Computed values

Within DFT (r2SCAN), a C dopant on a N site in H4MnAs3NS6 [R3, #146] (on 1 of 4 sublattice sites) is found to have a cell length a of 9.298 Å, a c-axis length of 11.06 Å, an average bond length at the dopant site (4 nearest neighbors) of 1.086 Å and a volume change per atom of 0.288 %.
A Mn dopant on a Cu site in InCu2Ho [Fm-3m, #225] (on 1 of 16 sublattice sites) was studied in DFT (PBEsol), where its cell length a equals 6.543 Å, its average bond length at the dopant site (8 nearest neighbors) equals 2.867 Å and its volume change per atom equals 0.336 %.
A Nb dopant on a Hf site (6-fold site) in TaHf2S5Te [P3m1, #156] (on 1 of 8 sublattice sites) was studied in r²SCAN+D3(BJ), where its cell length a equals 3.556 Å, its c-axis length equals 18.21 Å, its average bond length at the dopant site (6 nearest neighbors) equals 2.493 Å and its volume change per atom equals -1.318 %.
A Pt dopant on a Co site in SnCo2Mn [Fm-3m, #225] (on 1 of 16 sublattice sites) was studied in DFT (r2SCAN), where its cell length a equals 5.988 Å, its average bond length at the dopant site (8 nearest neighbors) equals 2.669 Å and its volume change per atom equals 1.898 %.